{"formula": "single Cu adatom on one pseudomorphic layer of Pt grown on Ir(111)", "xc": "r2SCAN+rVV10", "remark": "the added element's arrangement is assumed", "nearest-neighbour distance to Pt at the saddle point for the most facile hop [angstrom]": 2.43, "transition-state height above the clean surface's topmost atom, for the lowest-barrier hop [angstrom]": 1.96, "Bader partial charge at the lowest-barrier hop's transition state [e]": 0.36, "absolute value of the Hirshfeld-projected spin moment on the adatom, easiest-hop TS [μB]": 0.00}
{"formula": "amorphous ternary oxide containing indium and gallium in a mole ratio of 1 to 1", "case": "defect-free", "xc": "LAK on r2SCAN geometries", "remark": "such values missed their lab check; a learned potential made the glass", "mean size of the quadrupole coupling C_Q of ⁷¹Ga (highest of 4 quenched samples) [MHz]": 17.6, "scatter (1σ) of the mean size of the quadrupole coupling C_Q of ⁷¹Ga (over 4 quenched samples) [MHz]": 1.0}
{"formula": "gaseous BH3(NHMe2)", "case": "name: (dimethylamine)trihydridoboron", "xc": "ωB97M-V//ωB97X-D3(BJ)", "H 1s weight in the hole orbital created by vertical ionization [%]": 54, "B 2p weight in the hole orbital created by vertical ionization [%]": 39, "proportion of the orbital vacated on vertical ionisation lying outside the occupied shells of the free atoms [%]": 5, "RMS radius of the orbital vacated by vertical ionization [angstrom]": 1.4}
{"formula": "hydroxylated bixbyite In2O3(111) slab carrying 3.4 bridge-bonded OH per nm²", "case": "band of the symmetric Si-C stretch of CH3 bonded to Si (one mode per cell) at the reacting site after the step O-H* + SiMe3(NMe2) → O-SiMe3* + HNMe2, supercell cross-section 1.8 nm²", "xc": "PBEsol", "remark": "such values missed their lab check in r2SCAN+rVV10; the product may have lower forms", "harmonic vibrational frequency [cm-1]": 601}